(001)-oriented monoclinic HfO$_{2}$ after surface hydroxylation (7.6 × 10¹⁴ OH/cm² in bridging sites), surface O atom (bonded to 2 Hf, and to Mo of the adsorbate; 0.1 Å below the adsorbate-free surface's top heavy atom) beside intact adsorbed MoF6, surface coverage 0.95 nm⁻² by r²SCAN+rVV10 (remark: at best metastable, as a reacted form is lower) => shortest bond length O-Hf 2.13 Å, longest bond length O-Hf 2.18 Å, bond length O-Mo (to the adsorbate) 1.88 Å